TmFe4B (space group P6/mmm)
functional: r2SCAN meta-GGA
states at the Fermi level: 0.37 per eV per atom

copper gallium germanide (Cu3GaGe) (space group Pmmn)
functional: r2SCAN meta-GGA
states at the Fermi level: 0.26 per eV per atom

neodymium nickel antimonide (NdNi2Sb2) (space group P4/nmm)
functional: r2SCAN meta-GGA
states at the Fermi level: 0.41 per eV per atom

manganese aluminum germanide (Mn3Al2Ge) (space group Cmmm)
functional: r2SCAN meta-GGA
states at the Fermi level: 0.42 per eV per atom

Pd-Ag-Au compound PdAg5Au2 (space group Cm)
functional: r2SCAN meta-GGA
states at the Fermi level: 0.25 per eV per atom

Hf2BSe (space group R-3m)
functional: r2SCAN meta-GGA
states at the Fermi level: 0.29 per eV per atom

scandium tin antimonide (Sc5Sn2Sb) (space group I4/mcm)
functional: r2SCAN meta-GGA
states at the Fermi level: 0.79 per eV per atom

calcium tin phosphide (Ca6Sn2P) (space group P-62m)
functional: r2SCAN meta-GGA
states at the Fermi level: 0.37 per eV per atom

Sc-Mg-Ga compound Sc2Mg3Ga3 (space group Pm)
functional: r2SCAN meta-GGA
states at the Fermi level: 0.42 per eV per atom

zirconium sulfide (ZrS) (space group P4/nmm)
functional: r2SCAN meta-GGA
states at the Fermi level: 0.67 per eV per atom

Sr2Y2Si2O (space group I4/mmm)
functional: r2SCAN meta-GGA
states at the Fermi level: 0.085 per eV per atom

Zr-Ta-Zn compound Zr5TaZn4 (space group P4/mmm)
functional: r2SCAN meta-GGA
states at the Fermi level: 0.57 per eV per atom

nickel indium titanium selenide (NiInTiSe3) (space group P21/m)
functional: r2SCAN meta-GGA
states at the Fermi level: 0.45 per eV per atom

La3SeS2 (space group P-3m1)
functional: r2SCAN+rVV10
states at the Fermi level: 0.58 per eV per atom

zinc manganese sulfide (ZnMn4S8) (space group F-43m)
functional: r2SCAN meta-GGA
states at the Fermi level: 0.33 per eV per atom

titanium antimonide (Ti2Sb) (space group I4/mmm)
functional: r2SCAN meta-GGA
states at the Fermi level: 0.74 per eV per atom